With PBE, we obtain for Ta2NbC3 in Immm a formation energy of -0.65 eV atom⁻¹.
Calculations on Li4CuAg3S4 in I-42m with PBEsol yield a formation energy of -0.69 eV atom⁻¹.
Calculations on MoGeSi in I4mm with optB88-vdW (remark: doubtful: it includes the strain energy of another functional's geometry) yield a formation energy of -0.09 eV atom⁻¹.
Calculations on NbWS4 in Cm with MACE-MPA-0 (machine-learned potential) (remark: doubtful: it includes the strain energy of another functional's geometry) yield a formation energy of -0.90 eV atom⁻¹.